{"compound": "zinc blende SiGe", "system": "at a pressure of 1.5 GPa", "method": "WC", "computed lowest direct band-gap energy E_dir [eV]": 1.727}